Simulation summary

(101) facet of ZnF₂, top Zn atom (originally bonded to 5 F) carrying 2 acac (the surface has 2 F fewer), in-plane supercell area: 1.32 nm2 by r2SCAN+rVV10 (remark: a state may be metastable) → Bader net atomic charge (NAC) of Zn 1.50 e, Q_Bader(ligands, total) -1.29 e, outward movement of the Zn atom 0.39 angstrom, smallest bond length linking the zinc atom to the surface 2.00 angstrom, number of surface bonds retained by the Zn atom 3